Simulation summary

ordered In0.5Ga0.5N in P3m1 by PET-OMat-S (machine-learned potential) → formation energy -0.2 eV per atom
Nb2AgCu3 in P3m1 by DFT-r2SCAN → formation energy 0.2 eV per atom
B2 NbRu in Pm-3m by DFT-PBE → formation energy -0.2 eV per atom
InGaAlP3 in P3m1 by DFT-PBEsol → formation energy -0.4 eV per atom
ordered AlSe0.75S0.25 in P3m1 by PET-MAD-S 1.6+D3(BJ) (machine-learned potential) → formation energy -0.9 eV per atom
PbSnAs2 in R3m by revPBE+D3(BJ) → formation energy 0.1 eV per atom
Ga2BiI in P-6m2 by rev-vdW-DF2 → formation energy -0.1 eV per atom
stishovite (SiO2) by r2SCAN+D4 (remark: doubtful: it includes the strain energy of another functional's geometry) → formation energy -3.0 eV per atom [experiment: formation enthalpy -874.4 kJ/mol (stishovite, 298 K)]
SbNbAs2Cl2 in P3m1 by PBE+D3(BJ) → formation energy -0.3 eV per atom
Nb2TaGeO8 in Pmm2 by DFT-PBEsol → formation energy -2.3 eV per atom
Mo2S3Te in P3m1 by DFT (LDA) (remark: doubtful: it includes the strain energy of another functional's geometry) → formation energy -0.9 eV per atom
Zn5Ga in R32 by PET-OMat-S (machine-learned potential) → formation energy 0.0 eV per atom
ScCa2TaO6 in Pmm2 by DFT-PBEsol → formation energy -3.2 eV per atom
CoP3 in Im-3 by SevenNet-0 (machine-learned potential) → formation energy -0.5 eV per atom [experiment: formation enthalpy -48.9 kcal/mol (298 K)]
BiLuO3 in P3m1 by MACE-MPA-0 (machine-learned potential) → formation energy -2.5 eV per atom
Si2SeCTe5 in P3m1 by rev-vdW-DF2 → formation energy 0.5 eV per atom
Cs2LiInBr6 in P4/mmm by revPBE+D3(BJ) → formation energy -1.6 eV per atom
InBN2 in P3m1 by rev-vdW-DF2 → formation energy 0.4 eV per atom
La2Sc3N5 in Immm by PET-OMAD-S (machine-learned potential) → formation energy -1.6 eV per atom
CdZn2Te3 in C2221 by revPBE+D3 → formation energy -0.3 eV per atom
HfTi4N5 in R-3m by AM05 (remark: doubtful: it includes the strain energy of another functional's geometry) → formation energy -2.0 eV per atom
WTi3S3Se5 in Pm by vdW-DF → formation energy -1.1 eV per atom
In2GaAl3N6 in Cm by DFT-PBE (remark: doubtful: it includes the strain energy of another functional's geometry) → formation energy -0.7 eV per atom
fluorite ZrO2 by DFT (LDA) (remark: doubtful: it includes the strain energy of another functional's geometry) → formation energy -3.8 eV per atom [experiment: ZrO2 (monoclinic, P21/c): formation enthalpy -261.5 kcal/mol (298 K)]